Calculated properties

Within r2SCAN+U+rVV10, Li2CoO3 in C2/m is found to have an energy of formation of -1.67 eV per atom.

Within r2SCAN, MnSbTe in P2_13, #198 is found to have an energy of formation of -0.27 eV per atom.

AcFS2Sr in P4/nmm, #129 was studied in r2SCAN+rVV10, where its energy of formation equals -3.09 eV per atom.

Within PBE, KNa5O3 in P2_1/m, #11 is found to have an energy of formation of -1.14 eV per atom.

Within r2SCAN+U, BaF7Ni2 in R-3m, #166 is found to have an energy of formation of -2.71 eV per atom.

Within r2SCAN+rVV10, UO2(OH)2 in Cmce is found to have an energy of formation of -2.32 eV per atom. As measured, UO2(OH)2 (Cmce) has a formation enthalpy of -1534.1 kJ/mol (α, orthorhombic, 298.15 K, average of solubility-derived and hydration-enthalpy-extrapolated values).

Within r2SCAN, FeH2Ti in Cmmm, #65 is found to have an energy of formation of -0.25 eV per atom.

Within r2SCAN+U, AlMoO4 in C2/m, #12 is found to have an energy of formation of -2.53 eV per atom.